DFT results

Sr2Bi2O2Te3 in C2/m | HSE06 | lowest zone-centre optic mode frequency (negative when imaginary) 41.22 1/cm